Ga₂Sn₂S₅ (#33), temperature: 300
functional: Boltzmann equation in PBEsol
mean κL at 300 K (BTE, PBEsol): 1.04 W/mK
smallest principal value of the PBEsol BTE lattice thermal conductivity tensor at 300 K: 0.86 W/mK
κL,max/κL,min at 300 K from the PBEsol phonon BTE: 1.38
mean relative phonon linewidth at 300 K (BTE, PBEsol): 2.82 %
fraction of lattice thermal conductivity due to wave-like tunneling at 300 K from the Boltzmann transport equation with PBEsol: 19.37 %

rhombohedral BiFeO₃
functional: r2SCAN
largest local moment: 3.75 μB
magnetization: 0.00 T
energy change from FM to the most stable non-FM ordering: -280 meV per magnetic atom
lab value: ordered moment = 3.75 μB (R3c, for Fe); BiFeO3 (rhombohedral R3c): saturation magnetisation = 0.0149 T (film, 298 K, weak ferromagnetism, maximum field 30 kOe, substrate contribution subtracted, magnetic hysteresis loop)